When Al₂Cr₂C₃ (space group C2/m) is calculated with OFR2, the cell volume per atom is 10.4 Å^3/atom.
We ran rev-vdW-DF2 on Ti₂Se₃Te (space group P-6m2) and found that its cell volume per atom is 23.1 Å^3/atom.
We ran HSE06 hybrid DFT on CoPd₂Zn (space group P4mm) (remark: doubtful) and found that its cell volume per atom is 14.3 Å^3/atom.
When Cu₄InSn₂Sb (space group Pmm2) is calculated with GGA-PBEsol, the cell volume per atom is 17.8 Å^3/atom.